Simulation summary

Task: estimate the r2SCAN linear response, Monte Carlo result for FePdF5 in P-1 (transition: Curie).
Answer: TC from linear-response Jij 378 K

Q: What does r2SCAN+U give for the sodium thallium cerium fluoride NaTl2CeF6 in Fm-3m?
A: The formation energy is -3.06 eV per atom.

Q: What does r2SCAN+U give for the lithium nickel vanadium fluoride LiNiVF7 in C2?
A: The density ρ is 3.77 g/cm3 and the energy relative to competing phases is 14 meV atom⁻¹.

Q: What does r2SCAN+U give for MnCrTeO6 in Pc?
A: The formation energy is -1.77 eV per atom.

Q: What does HSE06 give for lanarkite (Pb2O(SO4))?
A: The calculated minimum direct band gap is 4.50 eV.

Task: estimate the r2SCAN+rVV10 result for hexagonal WC.
Answer: formation energy -0.21 eV per atom
Experiment gives it a formation enthalpy of -38.1 kJ/mol, or -0.197 eV/atom (hexagonal, 298 K, error above 10%).

Q: What does r2SCAN+U give for Mn3Fe2SiO8 in R3m?
A: The formation energy is -2.08 eV per atom.

Q: What does r2SCAN give for Mg2TaN3 in C2/m?
A: The net magnetic moment μ is 0.00 μB per atom.

Task: estimate the r2SCAN result for the gadolinium bismuth thorium oxide GdBiThO2 in I4mm.
Answer: max. atomic moment 6.88 Bohr magnetons, μ_0M_s 0.00 T and E(lowest non-FM order) − E(FM) -4 meV per magnetic atom

Q: What does HSE06 give for the potassium sodium antimonide K2NaSb in P6_3/mmc?
A: The calculated Eg is 1.00 eV.

Q: What does PBE give for B2 ErMg?
A: The density ρ is 5.96 g/cm3, the energy relative to competing phases is -8 meV atom⁻¹ and the density of states at the Fermi level is 1.36 per eV per atom.

Q: What does r2SCAN+D4 give for (S4)(AsF6)2 in P-1?
A: The atomic volume is 14.6 Å^3/atom.